Calculated properties

B for Si in plane 4 (site 1, with 4 Si as neighbours) at a contact of amorphous Ti0.50Si0.50 on Si, sample 23; HSE06 (our DFT code, unrelaxed); segregation energy from the bulk: -0.524 eV; shift of the electron barrier: 0.843 eV
As substituting for Ge in plane 2 (site 3, 1 Ge and 3 Si neighbors) at the a-Ti0.50(Si,Ge)0.50/Si0.5Ge0.5 interface, sample 11; r2SCAN (VASP, relaxed); segregation energy from the bulk: -0.597 eV; shift of the electron barrier: -0.674 eV; volume added by the dopant: 0.414 Å³
Ga substituting for Ge in plane 4 (site 3, 1 Ge and 3 Si neighbors) at the a-Ti0.50(Si,Ge)0.50/Si0.5Ge0.5 interface, sample 2; PET-MAD (a learned potential, unrelaxed); segregation energy from the bulk: -0.00879 eV
Se for Si in the film (site 1, with 4 Ti and 3 Si as neighbours) at a contact of amorphous Ti0.50(Si,Ge)0.50 on Si0.5Ge0.5, sample 4; r2SCAN (VASP, relaxed, force limit: 0.015); segregation energy from the bulk: -2.14 eV; shift of the electron barrier: 0.0789 eV; volume added by the dopant: 7.32 Å³
Ga for Si in plane 4 (site 1, with 4 Si as neighbours) at a contact of amorphous Ti0.50Si0.50 on Si, sample 3; r2SCAN (VASP, relaxed); segregation energy from the bulk: -0.867 eV; shift of the electron barrier: 0.611 eV; volume added by the dopant: 0.468 Å³
Al for Si in the film (site 5, with 7 Ti and 1 Si as neighbours) at a contact of amorphous Ti0.50Si0.50 on Si, sample 4; PET-MAD (a learned potential, unrelaxed); segregation energy from the bulk: 0.203 eV
P substituting for Ge in the film of an amorphous Ti0.50(Si,Ge)0.50 contact on Si0.5Ge0.5 (site 8, 6 Ti and 1 Ge neighbors, sample 6); r2SCAN (VASP, relaxed); segregation energy from the bulk: -2.03 eV; shift of the electron barrier: -0.0182 eV; volume added by the dopant: -4.58 Å³
S for Ge in the film (site 6, with 7 Ti and 2 Si as neighbours) at a contact of amorphous Ti0.62(Si,Ge)0.38 on Si0.5Ge0.5, sample 4; HSE06+SOC; segregation energy from the bulk: -2.95 eV; shift of the electron barrier: -0.0282 eV
a-Ti0.50Si0.50/Si (contact sample 10, dopant: In_Si, plane 2, site 2, NN: 4 Si); PET-MAD (a learned potential, unrelaxed); segregation energy from the bulk: -0.27 eV
B substituting for Ge in plane 2 (site 3, 2 Ge and 2 Si neighbors) at the a-Ti0.62(Si,Ge)0.38/Si0.5Ge0.5 interface, sample 1; PET-MAD (a learned potential, unrelaxed); segregation energy from the bulk: 0.38 eV
P for Si in the film (site 11, with 8 Ti and 1 Si as neighbours) at a contact of amorphous Ti0.50Si0.50 on Si, sample 14; HSE06 (our DFT code, unrelaxed); segregation energy from the bulk: -1.26 eV; shift of the electron barrier: -0.0152 eV
substitutional Se on Si site 1 (1 Ni and 3 Si neighbors) in layer 1 of the a-Ni0.50Si0.50/Si interface (sample 4); PET-MAD (a learned potential, unrelaxed); segregation energy from the bulk: -1.32 eV